amorphous InGaZnO4 (cooled at 270 K/ps), Zn atom (bonded to 4 O; 2.48 Å from the defect) at an O vacancy holding two H (charge +2; as one H on metal and a hydroxyl; the missing O was bonded to 2 In and 2 Ga; nearest metals Ga at 1.8 Å, In at 2.0 Å, Ga at 2.4 Å, In at 2.6 Å and In at 3.7 Å) by LAK on r2SCAN geometries (remark: such values missed their lab check; a learned potential made the glass; the sign means little, as η is near 1) → zinc-67 quadrupolar coupling C_Q -40.2 MHz
gas-phase ion-pair formation e⁻ + ZrCp(NH2)2 → Zr(NH2)2⁺ + Cp⁻ + e⁻ by r2SCAN-D4//ωB97X-D3(BJ) (remark: not checked against measurements) → reaction threshold energy from thermochemistry at 0 K 8.66 eV
reaction SiCl2SiCl3* → SiCl3* + SiCl2* on Si-terminated tetragonal MoSi2(112) precovered with 7.3 N per nm², supercell area of 1.24 nm² by RPBE//rev-vdW-DF2 (remark: the surface itself rearranges; the layer rearranges into a lower form than its reference; the layer has a lower arrangement that the search missed; may include a further rebuilding of the surface; a lower path, on which other bonds change too, may exist) → reverse activation energy relative to the separately adsorbed products 1.75 eV
the 180° domain wall on (10-10) in wurtzite Al0.704Sc0.296N, the zigzag inversion boundary IDB*, one random arrangement of 216 sites by r2SCAN+rVV10 → single-domain lattice parameter a 3.245 Å, c-axis lattice parameter (single domain) 4.992 Å
gas-phase dissociative ionization e⁻ + Ru(NMe2)3 → Ru(NMe2)2 + NMe2⁺ + 2 e⁻ by PBE0-D3(BJ)//ωB97X-D3(BJ) (remark: not checked against measurements; a ground state's spin is unsure; the ion is taken intact, though it has a lower isomer) → reaction threshold energy from thermochemistry at 0 K 11.67 eV
the gas-phase ligand exchange Ru(C2H5)Cp(CO)2 + SiCl4 → RuCpCl(CO)2 + SiCl3CH2CH3 by transition-state theory with Eckart tunneling on ωB97M-V//ωB97X-D3(BJ) (remark: not checked against measurements; part of the path wasn't followed, so the barrier may be higher) → log10 P_rxn (per collision, T = 100 °C, high-pressure limit) -24.9, log10 P_rxn (per collision, T = 200 °C, high-pressure limit) -20.9, log10 P_rxn (per collision, T = 300 °C, high-pressure limit) -18.3, log10 P_rxn (per collision, T = 400 °C, high-pressure limit) -16.5
clean (110) surface of molybdenum, band of the wag of NH2 bonded to two Mo (one mode per cell) at the reacting site after the step NH3 → NH2* + H* (NH3 dissociates at a bond to H), 1.1 nm² surface cell by rev-vdW-DF2 (remark: such values missed their lab check in r2SCAN+rVV10; the product may have lower forms) → harmonic frequency 693 cm-1
M-phase (P21/c) ZrO2 (111) film with 6 layers of metal ions and vacuum on both sides, clean surface by r2SCAN+rVV10 (remark: not checked against measurements) → average metal–oxygen bond distance for surface O bonded to 2 cations 2.01 Å, Bader partial charge averaged over surface oxygen atoms bridging 2 cations -1.26 e, average metal–oxygen bond distance for surface O bonded to 3 cations 2.16 Å, Bader partial charge averaged over surface oxygen atoms bridging 3 cations -1.34 e, average metal–oxygen bond distance for surface O bonded to 4 cations 2.22 Å, Bader partial charge averaged over surface oxygen atoms bridging 4 cations -1.35 e